Simulation summary

* polar orthorhombic ZrO2 with Ti substituting for 3.12% of the cations, stress-free, one quasi-random Zr31TiO64 cell, single domain, axis 1 the long one and 3 along the polarization as counted from fluorite: r2SCAN+rVV10 clamped-ion e33 0.67 C/m², e33, ionic part -2.54 C/m², clamped-ion elastic stiffness C33 424 GPa
* quartz (SiO2) (P3_221), point defect As_Si, charge 0, spin 1/2, about C2 symmetry, nucleus: Si with 4 O at 1.61 to 1.62 Å, 3.09 Å from the atom with the most spin, mean of 2 alike: DD-PBE0 on HSE06 geometries (remark: this charge is never the stable one; the isotropic part lacks core polarization) isotropic hyperfine constant a(²⁹Si) 5.85 MHz, ²⁹Si anisotropic HFCC A_aniso (A∥ = A_iso + 2A_aniso) -1.51 MHz
* Pca2_1 ZrO2 with 12.5 cat.% La clustered on adjacent cation sites and compensating V_O on 3.12% of O sites, stress-free, Zr28La4O62 cell, single domain, axis 1 the long one and 3 along the polarization as counted from fluorite: GGA-PBEsol (remark: not checked against measurements; the polar phase is strongly distorted) elastic tensor component C44 59 GPa, elastic tensor component C55 48 GPa, elastic tensor component C66 78 GPa
* vacant O site with 2 N occupying 2 adjacent O sites, near the amorphous Al2O3/amorphous InGaZn4O7 interface, 0.2 Å into the amorphous Al2O3 from interface 1: HISS (remark: one site in one model; a metastable level in HSE06; a nearby site is lower; a lower state of another sort isn't counted; includes a wider rearrangement of the stack; the same calculation in HSE06 missed its lab check) Fermi level above the amorphous InGaZn4O7 VBM at which charge states +1 and 0 have equal formation energy 2.35 eV
* amorphous In-Ga-Zn oxide (In:Ga:Zn = 5:1:6), O atom (bonded to 4 Zn at 1.90 to 2.03 Å), defect-free, quenched sample 2: HSE06 on r2SCAN geometries (remark: such values missed their lab check; a learned potential made the glass) NQCC C_Q for ¹⁷O -3.65 MHz
* Ta2Si (I4/mcm), point defect O_i: r²SCAN (remark: not checked against measurements) defect formation energy relative to the lowest-energy O site at the Ta-rich limit where a native defect becomes spontaneous 0.83 eV, defect formation energy relative to the lowest-energy O site at the Si-rich limit where a native defect becomes spontaneous 0.00 eV, ΔE_f relative to the most stable O site (midpoint chemical potentials) 0.00 eV
* hexagonal GaN, point defect Ta_Ga, in its lowest form at each charge: HSEsol (remark: not checked against measurements) P_min (q = +2, E_F at VBM), lowest principal value of the elastic dipole tensor P_ij (P > 0 for expansion) 2.4 eV, median eigenvalue of P_ij for q = +2 and E_F = E_v (positive = lattice expansion) 11.6 eV, elastic dipole tensor, max. principal value (q = +2, E_F at VBM, > 0 for expansion) 11.6 eV
* AlN (P6_3mc), primary Al recoil, wurtzite structure, bonded to 4 N, 192-atom cell at 0 K, kicked along [0.91 -0.22 -0.69 -1], 48° from pointing at a bonded neighbour, on a line that passes 0.9 Å from the N atom 4.3 Å ahead, one trajectory after a recoil of 42.8 eV: r2SCAN molecular dynamics time of maximum potential energy 48.6 fs, PKA displacement magnitude Δr at maximum E_pot 3.84 Å, closest approach between any two aluminum atoms in the cell 1.62 Å, minimum Al–N distance reached in the cell 1.44 Å, closest approach between any two nitrogen atoms in the cell 2.28 Å
* amorphous In-Zn oxide (In:Zn = 1:1), In atom (bonded to 6 O; to 5 O without the defect; 2.78 Å from the defect) at an O vacancy holding two H (charge +2; as one H on metal and a hydroxyl; the missing O was bonded to 4 In; nearest metals In at 2.0 Å, In at 2.1 Å, In at 2.4 Å, In at 2.6 Å and In at 3.5 Å): r²SCAN (remark: not checked against measurements; a learned potential made the glass; without the cell's charged background, about 0.2 eV higher per unit of positive charge; with the core hole its sign may differ) ΔE_B(In 1s, initial state) with respect to the pristine-film In average 0.05 eV, In 1s BE shift (initial state only, same atom, defective minus pristine) 0.19 eV
* α-Al2O3 (R-3c), point defect Fe_i, charge +1, spin 3/2, about Ci symmetry, nucleus: Al with 6 O at 1.83 to 2.03 Å, 2.82 Å from the atom with the most spin, mean of 2 alike: DD-PBE0 on HSE06 geometries (remark: the isotropic part lacks core polarization) a_iso(²⁷Al) 0.15 MHz, b(²⁷Al) = (A_∥ − A_iso)/2 0.82 MHz
* hydroxylated m-ZrO2(-111) surface (4.5 bridging OH/nm²), reaction Hacac → acac* + H* (by O-H scission; Hacac = acetylacetone (enol)), 1.33 nm² cell: r2SCAN+rVV10 (remark: this method missed its lab check on barriers; a lower path may exist) energy barrier with respect to the adsorbed state 0.14 eV, transition-state level, with the zero of energy at the separated reactants -1.13 eV
* polar orthorhombic (Pca21) Hf0.5Zr0.5O2 with Ba on 6.25% of the cation sites and compensating vacancies on 3.12% of the O sites, stress-free, one quasi-random Hf15Zr15Ba2O62 cell, single domain, axis 1 the long one and 3 along the polarization as counted from fluorite: LDA (remark: not checked against measurements) piezoelectric strain constant d33 -3.9 pm/V, piezoelectric strain constant d31 -0.2 pm/V, piezoelectric strain constant d32 -4.6 pm/V, piezoelectric strain constant d15 -2.3 pm/V, piezoelectric strain constant d24 6.2 pm/V, d33,f with in-plane substrate clamping, along c -5.43 pm/V